First-principles data

crystal  case  functional  remark  result
β-Si3N4(0001) with 6.0 NH2 and 6.0 NH per nm²  surface N atom (bonded to Si, and to Ta of the adsorbate; accepting an H bond from N; level with the adsorbate-free surface's top heavy atom) beside the adsorbed product of the step N-TaCl4* + NH3 → N-TaCl3(NH2)* + HCl (earlier: TaCl5 binds at N-H and loses Cl as HCl), coverage 0.67 per nm²  r²SCAN ΔSCF on r²SCAN+rVV10 geometries  its lab check passed, but had no case like this; the product may have lower forms  core-level N 1s binding energy (from the vacuum level of the adsorbate-free surface, calibrated to one measured line) 400.06 eV; core-level N 1s binding-energy shift (relative to the substrate's own line) -0.36 eV; initial-state part of the N 1s shift (relative to the substrate's own line) 0.04 eV; final-state (screening) part of the N 1s shift (relative to the substrate's own line) -0.40 eV
pristine ruthenium (0001) substrate  N atom (in C6H18N3Si; bonded to 2 C and Si) of reacted SiH(NMe2)3 (split into C6H18N3Si (on Ru) and H (on Ru)), surface concentration Γ = 0.99 nm⁻²  RPBE ΔSCF on r²SCAN+rVV10 geometries  its lab check passed, but had no case like this; other products may be lower; the hole is probably overscreened in this small cell  core-level N 1s binding energy (from the Fermi level, calibrated to one measured line) 398.42 eV
hydroxylated α-cristobalite SiO2(101) (single silanols, 4.9 OH/nm²)  N atom (in C6H20HfN3O3Sn; bonded to 2 C and Sn; one of 2 alike) of the adsorbed product of the step Hf-O-H* + Sn(NMe2)4 → Hf-O-Sn(NMe2)3* + HNMe2 (earlier: HfCl4 binds at O-H and loses Cl as HCl, then H2O replaces the grafted group's Cl with OH, releasing HCl (three times)), surface concentration Γ = 0.61 nm⁻²  PBEsol ΔSCF on r²SCAN+rVV10 geometries  its lab check passed, but had no case like this; the product may have lower forms  core-level N 1s binding energy (from the vacuum level of the adsorbate-free surface, calibrated to one measured line) 404.24 eV
p(2×2)-O/Ir(111) (0.25 ML, fcc hollow)  N atom (bonded to 2 C and Hf; N-C 1.45 Å, N-Hf 2.09 Å) of intact adsorbed HfCp(NMe2)3, surface concentration Γ = 0.98 nm⁻²  RPBE ΔSCF on r²SCAN+rVV10 geometries  its lab check passed, but had no case like this; the hole is probably overscreened in this small cell; a charge-transfer final state, so the main line may lie higher  core-level N 1s binding energy (from the Fermi level, calibrated to one measured line) 397.38 eV
amorphous HfO2 with a surface OH density of 6.7 nm⁻²  N atom (bonded to 2 C, and to Hf of the surface) of intact adsorbed imidazole, surface concentration Γ = 0.84 nm⁻²  r²SCAN ΔSCF on r²SCAN+rVV10 geometries  its lab check passed, but had no case like this; one small patch, and a learned potential made the glass  core-level N 1s binding energy (from the vacuum level of the adsorbate-free surface, calibrated to one measured line) 404.02 eV
β-phase Ga2O3 (010) facet with a hydroxyl layer of 5.8 terminally bound and 5.8 bridge-bonded OH per nm²  N atom (in C6H18HfN3; bonded to 2 C and Hf; one of 2 alike) of the adsorbed product of the step O-H* + Hf(NMe2)4 → O-Hf(NMe2)3* + HNMe2, surface concentration Γ = 0.73 nm⁻²  HSE06 ΔSCF on r²SCAN+rVV10 geometries  its lab check passed, but had no case like this; the product may have lower forms  core-level N 1s binding energy (from the vacuum level of the adsorbate-free surface, calibrated to one measured line) 402.10 eV
monoclinic HfO2(010) slab contacted on both sides by TiN(001), with a surplus of 7.5 O atoms nm⁻²  N atom (bonded to 4 Ti at 1.91 to 2.18 Å; 0.3 Å into the electrode from the electrode's outer plane) in a stack  LAK ΔSCF on r²SCAN geometries  atoms' shifts narrowly missed their lab check; one small model of the interface  core-level N 1s binding energy (from the Fermi level, calibrated to one measured line) 395.81 eV; core-level N 1s binding-energy shift (relative to the mean line inside the electrode) -1.19 eV
bare TiN(100) surface  N atom (in C2H6N; bonded to 2 C, and to Ti of the surface) of reacted Sn(NMe2)4 (split into C6H18N3Sn (on Ti) and C2H6N (on Ti)), surface concentration Γ = 0.86 nm⁻²  RPBE ΔSCF on r²SCAN+rVV10 geometries  its lab check passed, but had no case like this; other products may be lower  core-level N 1s binding energy (from the Fermi level, calibrated to one measured line) 397.77 eV; core-level N 1s binding-energy shift (relative to the substrate's own line) 0.55 eV
clean cubic TaN(100) in a distorted geometry  N atom (bonded to 2 C, and to Ta of the surface) of intact adsorbed pyridine, surface concentration Γ = 0.65 nm⁻²  r²SCAN ΔSCF on r²SCAN+rVV10 geometries  its lab check passed, but had no case like this; the thin slab distorts; the surface is metastable, as it has a lower form; the slab is probably too thin, so it may be 0.4 eV off  core-level N 1s binding energy (from the Fermi level, calibrated to one measured line) 398.34 eV; core-level N 1s binding-energy shift (relative to the substrate's own line) -0.08 eV; initial-state part of the N 1s shift (relative to the substrate's own line) -1.09 eV; final-state (screening) part of the N 1s shift (relative to the substrate's own line) 1.01 eV
bare amorphous InGaZnO4 substrate  N atom (bonded to 2 C and Sn) of intact adsorbed Sn(NMe2)4, surface concentration Γ = 0.86 nm⁻²  r²SCAN ΔSCF on r²SCAN+rVV10 geometries  its lab check passed, but had no case like this; one small patch, and a learned potential made the glass  core-level N 1s binding energy (from the vacuum level of the adsorbate-free surface, calibrated to one measured line) 403.63 eV
p(2×2) asymmetric-dimer reconstruction of clean Si(100)  N atom (bonded to 2 C and Si, and to Si of the surface; one of 2 alike) of intact adsorbed SiH2(NMe2)2, surface concentration Γ = 0.85 nm⁻²  HSE06 ΔSCF on r²SCAN+rVV10 geometries  its lab check passed, but had no case like this; partly dissociated, with a bond stretched by over 18%  core-level N 1s binding energy (from the vacuum level of the adsorbate-free surface, calibrated to one measured line) 404.39 eV
bare RuAl(110)  N atom (bonded to 2 H and C, and to Ru of the surface) of intact adsorbed MeNH2, coverage 1.00 per nm²  PBEsol ΔSCF on r²SCAN+rVV10 geometries  its lab check passed, but had no case like this  core-level N 1s binding energy (from the Fermi level, calibrated to one measured line) 400.11 eV
AlN(10-10) surface with every topmost Al capped by one NH2 and every topmost N by one H  N atom (in C9H24HfN3; bonded to 2 C and Hf; one of 3 alike) of the adsorbed product of the step N-H* + Hf(NEtMe)4 → N-Hf(NEtMe)3* + HNEtMe, surface concentration Γ = 1.08 nm⁻²  HSE06 ΔSCF on r²SCAN+rVV10 geometries  its lab check passed, but had no case like this; the product may have lower forms  core-level N 1s binding energy (from the vacuum level of the adsorbate-free surface, calibrated to one measured line) 401.24 eV; core-level N 1s binding-energy shift (relative to the substrate's own line) 0.31 eV
GaN(0001) with 75% OH and 25% H2O on the top-layer Ga sites  -  HSE06 ΔSCF on r²SCAN+rVV10 geometries  its lab check passed, but had no case like this; the slab has an unscreened polarization field; the surface is metastable, as it has a lower form  core-level N 1s binding energy (interior line, about 6 Å deep, from the vacuum level, calibrated to one measured line) 402.36 eV
SiO2 on polar Al0.25Ga0.75N surfaces  mean line of the regular N atoms inside the Al0.25Ga0.75N in a stack  r²SCAN ΔSCF on HSE06 geometries  one small model of the interface  core-level N 1s binding energy (from the valence band maximum of Al0.25Ga0.75N, calibrated to one measured line) 395.46 eV